Relaxed structures from a DFT study of the aqueous equilibrium [Pt(C2H7NO)(H2O)2]²⁺ ⇌ [Pt(C2H6NO)(H2O)2]⁺ + H⁺; ligand, in any protonation state: ethanolamine

They can include metastable forms and fragments. Learned potentials proposed many of the starting structures.

A dissolved species (2 C, 12 H, 1 N, 4 O and 1 Pt atoms, charge +1, singlet), relaxed in B3LYP-D4 in a continuum of water:
20
pbc="F F F"
Pt -0.419 0.121 1.26
N 0.816 -0.933 0.037
C 0.363 -1.243 -1.35
C -0.188 -0.032 -2.087
O 0.667 1.115 -2.01
H 1.708 -0.429 -0.012
H 1.037 -1.821 0.502
H 1.223 -1.667 -1.892
H -0.423 -2.009 -1.294
H -1.144 0.285 -1.646
H -0.366 -0.309 -3.138
O 0.307 1.935 0.476
O -1.204 -1.546 1.998
O -1.719 1.183 2.522
H 1.528 0.925 -2.417
H 1.104 2.235 0.945
H 0.574 1.791 -0.478
H -0.481 -2.075 2.37
H -1.275 1.888 3.027
H -2.107 0.585 3.187

A dissolved species (2 C, 10 H, 1 N, 3 O and 1 Pt atoms, charge +1, singlet), relaxed in B3LYP-D4 in a continuum of water:
17
pbc="F F F"
Pt 0.101 0.697 0.551
N -1.009 -0.781 -0.278
C -0.071 -1.818 -0.817
C 1.116 -1.068 -1.394
O 1.604 -0.144 -0.429
H -1.569 -0.384 -1.043
H -1.677 -1.199 0.379
H 0.242 -2.447 0.028
H -0.587 -2.441 -1.562
H 1.924 -1.772 -1.659
H 0.806 -0.545 -2.321
O -1.465 1.605 1.638
O 1.365 2.165 1.368
H -1.881 1 2.278
H -2.188 1.918 1.066
H 1.035 3.069 1.221
H 2.255 2.144 0.973

A dissolved species (2 C, 10 H, 1 N, 3 O and 1 Pt atoms, charge +1, singlet), relaxed in B3LYP-D4 in a continuum of water:
17
pbc="F F F"
Pt 0.62 0.367 0.799
N -0.068 0.922 -1.027
C -1.037 -0.094 -1.537
C -0.514 -1.47 -1.186
O -0.187 -1.5 0.237
H 0.729 1.003 -1.669
H -0.509 1.848 -1.002
H -1.159 0.012 -2.625
H -2.003 0.089 -1.048
H 0.426 -1.692 -1.708
H -1.25 -2.256 -1.397
O 1.364 -0.274 2.653
O 1.433 2.117 1.247
H 0.753 2.8 1.139
H 1.71 0.496 3.143
H -0.983 -1.708 0.758
H 0.676 -0.661 3.224

A dissolved species (2 C, 12 H, 1 N, 4 O and 1 Pt atoms, charge +1, singlet), relaxed in B3LYP-D4 in a continuum of water:
20
pbc="F F F"
Pt -0.191 0.151 1.373
N 0.896 -1.039 0.138
C 0.363 -1.353 -1.22
C -0.13 -0.132 -1.971
O 0.891 0.88 -1.974
H 1.829 -0.624 0.039
H 1.047 -1.926 0.632
H 1.165 -1.856 -1.783
H -0.475 -2.053 -1.106
H -1.043 0.268 -1.5
H -0.37 -0.43 -3.003
O 0.615 1.874 0.47
O -0.954 -1.444 2.277
O -1.274 1.353 2.712
H 0.684 1.539 -2.655
H 1.455 2.133 0.885
H 0.826 1.661 -0.485
H -1.616 -1.819 1.675
H -1.885 0.803 3.235
H -1.832 2.013 2.262

A dissolved species with 12 outer waters (2 C, 34 H, 1 N, 15 O and 1 Pt atoms, charge +1, singlet), relaxed in B3LYP-D4 in a continuum of water:
53
pbc="F F F"
Pt 0.522 0.096 -0.8
N -0.479 -1.6 -1.285
C 0.482 -2.577 -1.879
C 1.518 -1.79 -2.661
O 2.027 -0.754 -1.821
H -1.217 -1.363 -1.97
H -0.94 -2.021 -0.462
H 0.962 -3.12 -1.054
H -0.058 -3.297 -2.513
H 2.351 -2.443 -2.972
H 1.062 -1.356 -3.571
O -1.029 0.966 0.281
O 1.694 1.799 -0.395
H -1.188 0.488 1.158
H -1.881 0.983 -0.244
H 1.137 2.618 -0.332
H 2.353 1.904 -1.141
O 3.418 1.432 -2.376
H 2.977 0.536 -2.368
H 3.202 1.822 -3.236
O -3.108 1.264 -1.335
H -3.999 1.357 -0.966
H -2.849 2.166 -1.666
O -3.041 0.64 4.392
H -3.959 0.433 4.154
H -3.023 1.607 4.473
O 1.437 -2.871 1.999
H 0.512 -2.944 1.679
H 1.412 -2.09 2.595
O 1.319 -0.438 3.406
H 2.006 0.03 2.856
H 1.581 -0.316 4.331
O -2.098 3.636 -2.152
H -1.45 3.785 -1.425
H -2.686 4.406 -2.134
O 3.39 -1.748 0.326
H 2.927 -1.423 -0.488
H 2.688 -2.215 0.835
O 3.171 0.617 1.746
H 2.682 1.167 1.101
H 3.344 -0.221 1.246
O -1.261 -0.315 2.533
H -0.358 -0.3 2.937
H -1.89 0.039 3.207
O -2.641 -0.794 -3.121
H -2.302 -0.415 -3.945
H -2.862 -0.017 -2.556
O -0.272 3.595 -0.051
H -0.688 2.794 0.338
H -0.242 4.258 0.657
O -1.288 -2.73 1.273
H -1.942 -3.37 1.589
H -1.425 -1.91 1.808

A dissolved species with 12 outer waters (2 C, 34 H, 1 N, 15 O and 1 Pt atoms, charge +1, singlet), relaxed in B3LYP-D4 in a continuum of water:
53
pbc="F F F"
Pt 0.171 0.008 -0.443
N -0.886 0.392 -2.128
C -1.848 -0.718 -2.357
C -1.119 -2.026 -2.124
O -0.397 -1.944 -0.868
H -0.215 0.472 -2.914
H -1.368 1.3 -2.051
H -2.248 -0.672 -3.382
H -2.677 -0.604 -1.645
H -0.372 -2.205 -2.911
H -1.812 -2.877 -2.079
O 1.256 -0.437 1.297
O 0.788 1.91 -0.236
H 0.128 2.467 -0.698
H 0.861 0.022 2.093
H -0.855 -2.47 -0.102
H 1.276 -1.41 1.521
O 1.389 -3.071 1.737
H 1.997 -3.388 2.421
H 1.835 -3.233 0.865
O 0.072 0.865 3.297
H 0.303 1.799 3.049
H 0.317 0.743 4.226
O -3.185 -1.949 2.413
H -3.164 -2.043 3.378
H -2.906 -1.016 2.238
O -2.193 3.358 1.309
H -2.363 2.407 1.491
H -1.28 3.486 1.644
O 3.684 -0.62 -0.336
H 3.081 -0.449 0.411
H 3.491 0.123 -0.952
O 1.32 0.756 -4.037
H 1.941 1.042 -3.325
H 1.681 -0.083 -4.36
O -2.234 0.556 1.793
H -1.747 0.344 0.968
H -1.509 0.634 2.456
O -1.291 -3.324 1.042
H -0.441 -3.345 1.532
H -1.946 -2.846 1.615
O 2.867 1.569 -1.887
H 3.44 2.346 -1.962
H 2.131 1.819 -1.255
O 2.289 -3.009 -0.843
H 2.822 -2.183 -0.771
H 1.386 -2.691 -1.039
O -1.53 3.162 -1.348
H -1.572 4.023 -1.789
H -1.853 3.316 -0.423
O 0.522 3.178 2.062
H 0.724 2.701 1.2
H 1.239 3.814 2.205

A dissolved species with 12 outer waters (2 C, 36 H, 1 N, 16 O and 1 Pt atoms, charge +1, singlet), relaxed in B3LYP-D4 in a continuum of water:
56
pbc="F F F"
Pt -0.343 -0.98 0.731
N 1.385 -1.75 -0.053
C 1.326 -2.379 -1.404
C 0.496 -1.596 -2.401
O 0.936 -0.233 -2.475
H 2.083 -1 -0.07
H 1.761 -2.438 0.607
H 2.359 -2.498 -1.765
H 0.88 -3.377 -1.297
H -0.567 -1.618 -2.108
H 0.594 -2.078 -3.387
O 0.133 0.838 -0.179
O -0.746 -2.766 1.554
O -2.131 -0.298 1.525
H 0.38 0.23 -3.162
H 0.98 1.173 0.262
H 0.422 0.579 -1.103
H -1.443 -2.623 2.215
H -2.828 -0.504 0.831
H -2.185 0.689 1.731
O -2.344 2.262 2.053
H -2.235 2.615 1.144
H -1.538 2.55 2.551
O 1.501 -2.889 3.084
H 0.661 -2.934 2.552
H 1.983 -3.702 2.871
O -0.113 2.933 3.483
H -0.284 3.592 4.172
H 0.601 3.327 2.921
O -0.807 0.845 -4.179
H -0.659 1.771 -4.425
H -1.607 0.855 -3.597
O 2.465 1.438 0.83
H 2.639 0.718 1.488
H 2.957 1.197 0.007
O 1.903 3.887 1.888
H 1.57 4.45 1.173
H 2.178 3.047 1.447
O -3.739 -1.054 -0.441
H -3.45 -0.486 -1.19
H -3.305 -1.929 -0.576
O 3.46 0.592 -1.585
H 3.867 1.237 -2.182
H 2.62 0.323 -2.02
O -2.385 -3.497 -0.539
H -2.927 -4.259 -0.285
H -1.778 -3.338 0.23
O 2.878 -0.501 2.72
H 3.812 -0.73 2.84
H 2.392 -1.359 2.793
O -2.932 0.805 -2.407
H -3.746 1.123 -2.827
H -2.645 1.538 -1.807
O -1.871 2.646 -0.667
H -1.543 3.467 -1.064
H -1.072 2.089 -0.507
